First-principles data

Q: What does r2SCAN give for the (100) surface of Ta6WMo (I4/mmm) (11.4 Å film)?
A: The surface energy σ is 2.72 J m⁻².

Q: What does LDA+U give for a FeNb2O6(001) slab (C2/m, no. 12) (thickness t = 11.9 Å) (remark: doubtful: it includes the strain energy of another functional's geometry)?
A: The surface energy σ is 1.40 J m⁻².

Task: estimate the HSE06 result for a SrO(10-11) slab (P63/mmc, no. 194) (thickness t = 6.0 Å).
Answer: surface energy σ 0.97 J m⁻²

Task: estimate the PBEsol result for the (010) surface of La4AuBr5 (C2/m) (6.1 Å film).
Answer: surface energy σ 0.56 J m⁻²